Within rVV10, ordered W0.5Mo0.5Te2 (P-6m2) is found to have an a-axis lattice constant of 3.597 Å, a cell parameter along the c axis of 14.24 Å, a calculated density of 8.220 g cm⁻³, an average nearest-neighbor distance ⟨dNN⟩ of 2.767 Å and a W–neighbour distance averaged over the 6 closest atoms of 2.769 Å.
Within WC, In-site Ge (Ge_In) in AlIn2GaAs4 (aluminum indium gallium arsenide) (P-42m) (1 in 8) is found to have a theoretical energy separation between the highest filled and lowest empty states of 0.000 eV.
Within r²SCAN, Sc2GeSiO7 (Cm) is found to have a formation energy per atom of -3.13 eV atom⁻¹.
Within r²SCAN, Mo-site vanadium in W2MoSi6 (tungsten molybdenum silicide) (C222) (1 in 4) is found to have an a-axis lattice constant of 4.581 Å, a b-axis lattice constant of 7.947 Å, a cell parameter along the c axis of 6.555 Å, an average nearest-neighbor distance at the 10-coordinate dopant site of 2.575 Å and a volumetric strain based on volume per atom of -0.503 %.
Within GGA-PBE, O-site Cl (Cl_O) (next to 1 Al and 3 Ga) in Al2InGaO6 (aluminum indium gallium oxide) (P-3m1) (16.7% Cl) (remark: doubtful: the moment doesn't fit the electron count, so bands are partly filled on this k-mesh) is found to have a theoretical maximum bandgap in the neighbourhood of the Fermi energy of 0.694 eV and a theoretical energy separation between the highest filled and lowest empty states of 0.000 eV.
Within PBE+D3(BJ), a sheet of alpha-SnO (P4/nmm) (2 layers) is found to have an average nearest-neighbor distance ⟨dNN⟩ of 2.243 Å, a thickness d from the bottommost to the topmost atom of 7.161 Å and a mean spacing of neighbouring layers of 4.811 Å.
Within PET-OMAD-S (machine-learned potential), a neutral missing Se atom (V_Se) (site 2 of 4) in TiPtSe4 (titanium platinum selenide) (P-3m1) (36-atom cell, from the pure elements) (remark: doubtful: it includes the strain energy of another functional's geometry) is found to have an energy of formation of 1.79 eV.
A 2D slab of ordered In0.25Ga0.75Se (P2_1/m) (3 layers) was studied in HSE06@PBE, where its theoretical electronic band gap equals 1.82 eV.
Sb substituting for Ge (site 1 of 4) in SnGe4Si7 (P1) (1 in 8) was studied in GGA-PBEsol, where its theoretical energy separation between the highest filled and lowest empty states equals 0.000 eV.
A (0 0 1) slab of B20-type MnGe (7.0 Å film) was studied in rSCAN (remark: doubtful), where its vacuum work function equals 4.51 eV.
Ni-site In (In_Ni) in NiSnSb2 (nickel tin antimonide) (R3m) (1 in 7) was studied in DFT-LDA, where its substitution energy E_sub equals -1.13 eV.
Within WC, a (1 1 1) slab of awaruite (Ni3Fe) (8.2 Å film) is found to have a DOS near EF (about ±0.2 eV) of 0.856 states/eV per atom, a spin polarization near the Fermi level of -67.54 % and a largest atomic spin magnetic moment of 2.948 μB.